When the (010) surface plane of Co4IrRu in Amm2, orthorhombic (5.2 Å film) is calculated with hybrid DFT (HSE06) (remark: doubtful), the WF is 4.34 eV. When the (110) surface of LiNi2Si in Fm-3m (9.7 Å film) is calculated with DFT (PBEsol), the WF is 4.11 eV. We ran DFT (PBEsol) on the (100) surface plane of PdSc2Si2 in P4/mbm, tetragonal (9.5 Å film) and found that its WF is 3.70 eV. We ran DFT (PBEsol) on the (110) surface plane of Hf2C in Fd-3m, cubic (8.1 Å film) and found that its WF is 3.45 eV. When the (100) surface plane of Sn2InY2 in P4/mbm, tetragonal (3.9 Å film) is calculated with r²SCAN+D3(BJ)-ATM, the WF is 4.49 eV. When a (010) thin film of InBi2SbTe6 (about 10 Å thick (on the ordered crystal's own axes), with V for the outermost Sb) is calculated with HISS (remark: doubtful: this k-mesh is coarse for a metal), the WF is 4.48 eV. When the (0001) surface plane of SnAu2In2 in P-3m1, trigonal (12.8 Å film) is calculated with vdW-DF3-opt2 (remark: doubtful), the WF is 4.24 eV. We ran r²SCAN+SOC on the (010) surface plane of Pd3Pt4 in Immm, orthorhombic (3.9 Å film) and found that its WF is 5.41 eV. When the (101) surface plane of AgCoHf4 in P4/mmm, tetragonal (9.1 Å film) is calculated with DFT (r2SCAN) (remark: doubtful), the WF is 3.23 eV. When a (10-10) thin film of Co3Hf2Ge (about 9 Å thick (on the ordered crystal's own axes), with Mn for the outermost Co) is calculated with HISS (remark: doubtful), the WF is 4.16 eV. We ran r²SCAN+D3(BJ) on the (001) surface plane of AlAg3 in C2/c, monoclinic (4.7 Å film) and found that its WF is 4.48 eV. We ran AM05 on the (11-20) surface of CoNiCu4 in P3m1 (3.7 Å film) and found that its WF is 4.11 eV.